Computed values

monoclinic hafnia, Te(O), charge -1, spin 1/2, on the O site with 3 Hf at a mean 2.08 Å, about C1 symmetry, nucleus: Hf with 6 O at 2.10 to 2.24 Å and 1 Te at 2.58 Å, with the most spin by PBEsol on HSE06 geometries -> net spin within the atom's Voronoi cell 0.283 electrons